crystal, space group, case, theory, result
SrAgSCl, P4/nmm, +2.4% uniaxial strain along [001], r2SCAN+D3(BJ)-ATM, calculated lowest direct bandgap 1.655 eV
PdRb2H6, "Fm-3m, #225", at 3 GPa, PBEsol+D3(BJ), static relative permittivity 5.1
CdCu2SiSeTe3, "Cm, #8", -, DFT-LDA, lowest optical phonon frequency at Γ (imaginary shown as negative) 44.99 cm⁻¹
Mo3Mn3Ir3SiGe2, Imm2, -, MACE-MPA-0 (machine-learned potential), incompressibility 238 GPa
MgCd2HgS4, Pm, -, AM05+U+SOC, calculated band gap 1.10 eV
Li2CaSiSTe3, "Cm, #8", -, DFT (PBEsol), lowest optical phonon frequency at Γ (imaginary shown as negative) 60.96 cm⁻¹
BeHg4Se5, I-4, -1% biaxial strain in the (001) plane, r2SCAN meta-GGA, E_strained − E_unstrained 0.867 meV per atom; mean in-plane stress (negative in compression) -0.527 GPa
NiLaO3, "Imma, #74", +2.25% shear strain between [010] and [001], DFT (PBEsol), lowest optical phonon frequency at Γ (imaginary shown as negative) 82.72 cm⁻¹